Simulation summary

amorphous InGaZnO4 (cooled at 3 K/ps), O atom (bonded to 2 Ga and 1 Zn; 3.71 Å from the defect) at interstitial H (charge -1; as H on metal; nearest metals Zn at 1.6 Å, Zn at 1.8 Å, Ga at 2.8 Å, Ga at 3.0 Å and In at 3.1 Å) by DFT-r2SCAN (remark: not checked against measurements; a learned potential made the glass; usually not the lowest form at this charge; without the cell's charged background, about 0.2 eV higher per unit of positive charge; with the core hole its sign may differ) → initial-state O 1s core-level binding energy shift relative to the O average in the defect-free film -0.03 eV, initial-state oxygen 1s core-electron binding energy minus that of the same atom without the defect 0.11 eV